First-principles data

Q: What does SevenNet-l3i5 (machine-learned potential) give for Sc2Co3Pt (R-3m)?
A: The lowest optical phonon at the zone centre (negative if imaginary) is 55.84 cm⁻¹.

Q: What does GFN1-xTB (tight binding) give for Pb2SeTe (R-3m) (+3% biaxial strain in the (0001) plane, other dimensions held)?
A: The lowest optical phonon at the zone centre (negative if imaginary) is -88.09 cm⁻¹.

Task: estimate the optPBE-vdW result for RhNiAl2 (Cmmm).
Answer: lowest optical phonon at the zone centre (negative if imaginary) 115.0 cm⁻¹

Task: estimate the DFT (r2SCAN) result for NaYRuH6 (F-43m) ((111) in-plane biaxial strain of -0.8%).
Answer: lowest optical phonon at the zone centre (negative if imaginary) 169.2 cm⁻¹, mean electronic relative permittivity 4.918, long-wavelength refractive index (mean over directions) 2.218 and birefringence (extraordinary less ordinary index) -0.002